DFT results

With PBE+U, we obtain for LiMn2F5 (space group Cmcm) a mean atomic volume of 14.2 Å3/atom.
With PET-OMat-S (machine-learned potential), we obtain for Pt4GeSi (space group C2/m) (at 3 GPa) a mean atomic volume of 16.2 Å3/atom.